{"formula": "EuPdCd(210) surface", "sg": "Pnma, orthorhombic", "case": "outermost layer Pd, subsurface Eu", "xc": "DFT (r2SCAN)", "outer atoms move out from slab middle (Pd) [Å]": -0.29}
{"formula": "Sr3Sc2O6(101) surface", "sg": "I4/mmm, tetragonal", "case": "outermost layer ScO, subsurface O, from the bulk band edges", "xc": "hybrid DFT (HSE06)", "ionization energy [eV]": 5.1}
{"formula": "ZrSi2O6", "sg": "C2/c", "case": "Al on Si's site", "xc": "r2SCAN with HSE06 band edges", "remark": "further charges may be stable", "emission width at 300 K (electron capture at charge 0) [eV]": 0.83}
{"formula": "LaZnGa(0001) surface", "sg": "P6_3/mmc, hexagonal", "case": "outermost layer La, subsurface ZnGa and, on the other side, outermost layer ZnGa, subsurface La", "xc": "DFT (r2SCAN)", "mean surface energy [J/m²]": 1.16, "mean tensile surface stress averaged over directions [N/m]": 0.7}
{"formula": "iridium trifluoride", "sg": "R-3c, rhombohedral", "case": "S_F defect, optimal growth conditions for forming the defect", "xc": "r2SCAN with HSE06 band edges", "formation energy with Fermi level in mid gap [eV]": 1.11}
{"formula": "MgZn2N2", "sg": "P-3m1, trigonal", "case": "Fe_Mg defect", "xc": "r2SCAN with HSE06 band edges", "remark": "further charges may be stable", "unpaired electrons (charge +1)": 5, "unpaired electrons (charge 0)": 4}
{"formula": "4H-silicon carbide", "case": "(P_Si + Sc_Si) complex", "xc": "DFT (r2SCAN)", "binding energy (positive if they attract) (P_Si(+1) + Sc_Si(0) → P_Si–Sc_Si(+1)) [eV]": 0.20, "binding energy (positive if they attract) (P_Si(+1) + Sc_Si(-1) → P_Si–Sc_Si(0)) [eV]": 0.51}
{"formula": "tetragonal dimolybdenum nitride", "case": "dilute vanadium substitutional on Mo", "xc": "DFT (r2SCAN)", "remark": "with a chemical potential of 0.0 eV for the replaced atom", "heat of solution from its element [eV]": -1.12}
{"formula": "L10 iron platinum(100) surface", "sg": "P4/mmm, tetragonal", "case": "outermost layer a half layer of Fe, subsurface Pt", "xc": "DFT (r2SCAN)", "tensile surface stress averaged over directions [N/m]": 1.6}
{"formula": "tetragonal strontium titanate", "case": "migration of the Cl interstitial, charge state -1", "xc": "hybrid DFT (HSE06)", "remark": "this method missed its lab check", "migration barrier (in all three dimensions) [eV]": 1.54}
{"formula": "BaSb2(10-2) surface", "sg": "P2_1/m, monoclinic", "case": "outermost layer Sb, subsurface BaSb", "xc": "r2SCAN+rVV10", "tensile surface stress averaged over directions [N/m]": 0.7}
{"formula": "cubic Y2O3", "sg": "Ia-3", "case": "Zr on Y's site next to a vacancy of O", "xc": "PBE0", "binding energy (positive if they attract) (Zr_Y(+1) + v_O(+2) → Zr_Y–v_O(+3)) [eV]": -0.47, "binding energy (positive if they attract) (Zr_Y(+1) + v_O(+1) → Zr_Y–v_O(+2)) [eV]": -0.28, "binding energy (positive if they attract) (Zr_Y(+1) + v_O(0) → Zr_Y–v_O(+1)) [eV]": 0.15, "binding energy (positive if they attract) (Zr_Y(0) + v_O(0) → Zr_Y–v_O(0)) [eV]": 0.32, "binding energy (positive if they attract) (Zr_Y(-1) + v_O(0) → Zr_Y–v_O(-1)) [eV]": 0.35, "binding energy (positive if they attract) (Zr_Y(-1) + v_O(-1) → Zr_Y–v_O(-2)) [eV]": 0.16}
{"formula": "niobium trisulfide", "sg": "P2_1/m, monoclinic", "xc": "r2SCAN+rVV10", "exfoliation energy [meV/Å²]": 23.5, "exfoliation energy [meV/atom]": 49, "layer states at Fermi level [per eV per atom]": 0.11, "layer work function [eV]": 5.11, "layer thickness between outermost nuclei [Å]": 7.42}
{"formula": "Ca4ZrTi3Si4O20(11-2) surface", "sg": "P-1, triclinic", "case": "outermost layer 4 O, subsurface 4 O and Ca4ZrTi3Si4O4, from the bulk band edges", "xc": "hybrid DFT (HSE06)", "ionization energy [eV]": 8.2}
{"formula": "LaSn2(001) surface", "sg": "Cmmm, orthorhombic", "case": "outermost layer a half layer of La2Sn, subsurface 3 Sn", "xc": "DFT (r2SCAN)", "surface energy [J/m2]": 1.0}
{"formula": "ZnHfN2(100) surface", "sg": "I4_1/amd, tetragonal", "case": "outermost layer ZnHfN2, subsurface ZnHfN2, from the bulk band edges", "xc": "hybrid DFT (HSE06)", "electron affinity [eV]": 2.4}
{"formula": "wurtzite aluminum nitride", "sg": "P6_3mc, hexagonal", "case": "(Be_Al + Ca_Al) complex", "xc": "hybrid DFT (HSE06)", "remark": "the host may rearrange around Be_Al–Ca_Al(+2)", "net spin moment (charge +2) [μB]": 2}
{"formula": "3C-gallium phosphide", "case": "(O_P + V_P) complex", "xc": "hybrid DFT (HSE06)", "remark": "the host may rearrange around O_P–v_P(+2); O_P–v_P can rearrange into a lower defect", "net spin moment (charge +2) [μB]": 0}
{"formula": "Mn3Sn2Ge(10-11) surface", "sg": "P6/mmm, hexagonal", "case": "outermost layer a half layer of Mn, subsurface Sn", "xc": "DFT (r2SCAN)", "outer atoms move out from slab middle (Mn) [Å]": -0.04}
{"formula": "AgAl3As2Te2", "sg": "P-4m2", "case": "(001) surface, ending in half a plane of Ag over Te", "xc": "r2SCAN+rVV10", "surface energy [J/m2]": 0.5}
{"formula": "BiNi2BP2O10", "sg": "P2_1/m, monoclinic", "xc": "r2SCAN+U", "net magnetic moment [μB/atom]": 0.0}
{"formula": "Ta2VC2(20-1) surface", "sg": "C2/m, monoclinic", "case": "outermost layer Ta2C2, subsurface V", "xc": "DFT (r2SCAN)", "outer atoms move out from slab middle (C) [Å]": 0.15, "outer atoms move out from slab middle (Ta) [Å]": -0.10}
{"formula": "VGa(101) surface", "sg": "P4/mmm, tetragonal", "case": "outermost layer VGa, subsurface VGa", "xc": "DFT (r2SCAN)", "outer atoms move out from slab middle (V) [Å]": -0.14, "outer atoms move out from slab middle (Ga) [Å]": 0.20}
{"formula": "Sr2CuInO3S(101) surface", "sg": "P4/nmm, tetragonal", "case": "outermost layer O, subsurface In, from the bulk band edges", "xc": "hybrid DFT (HSE06)", "electron affinity [eV]": 2.1}
{"formula": "Ta", "sg": "Im-3m", "case": "Mn migration by the vacancy mechanism, bcc, on Ta's site, paired with a vacancy of Ta", "xc": "DFT (r2SCAN)", "migration barrier (in all three dimensions) [eV]": 1.09, "top of the highest hop in which the guest moves [eV]": 1.09, "activation energy of diffusion [eV]": 3.87, "vacancy formation energy [eV]": 3.05, "solute-vacancy binding energy (positive if they attract) [eV]": 0.26}
{"formula": "Mg2Ti3O8", "sg": "P63mc", "case": "interstitial H", "xc": "r2SCAN with HSE06 band edges", "remark": "further charges may be stable", "unpaired electrons (charge +1)": 0.00, "unpaired electrons (charge 0)": 1}
{"formula": "zircon-type hafnium silicate", "case": "(La_Hf + Si_Hf) complex", "xc": "hybrid DFT (HSE06)", "net spin moment (charge +2) [μB]": 3, "net spin moment (charge 0) [μB]": 1, "net spin moment (charge -1) [μB]": 0, "net spin moment (charge -2) [μB]": 1, "net spin moment (charge -3) [μB]": 0}
{"formula": "Y2ScN3", "sg": "P-3m1, trigonal", "case": "Mg_Y defect, optimal growth conditions for forming the defect", "xc": "r2SCAN with HSE06 band edges", "formation energy with Fermi level at valence band top (charge 0) [eV]": 1.72, "formation energy with Fermi level at valence band top (charge -1) [eV]": 1.72}
{"formula": "NaPr2OsO6(001) surface", "sg": "P2_1/c, monoclinic", "case": "outermost layer a half layer of Pr, subsurface O, from the bulk band edges", "xc": "DFT (r2SCAN)", "remark": "4f levels left out", "ionization energy [eV]": 2.8}
{"formula": "K5AuP2", "sg": "P6_3/mmc, hexagonal", "case": "V_P defect", "xc": "r2SCAN+rVV10 with HSE06 band edges", "unpaired electrons (charge +1)": 0.00, "unpaired electrons (charge 0)": 1}
{"formula": "InGeSe", "sg": "R-3m, rhombohedral", "case": "H_i defect", "xc": "hybrid DFT (HSE06)", "transition level above valence band (+1/-1) [eV]": 0.57, "transition level below conduction band (+1/-1) [eV]": 0.18}
{"formula": "RbPaS3", "sg": "Pm-3m, cubic", "case": "P_S defect", "xc": "r2SCAN+rVV10 with HSE06 band edges", "emission width at 300 K (electron capture at charge 0) [eV]": 0.35}